{"compound": "cubic yttrium hexaboride", "space_group": "#221", "method": "r2SCAN meta-GGA", "modulus of elasticity in shear [GPa]": 88, "Young's modulus of elasticity [GPa]": 227, "expt.": "Young's modulus = 383 GPa"}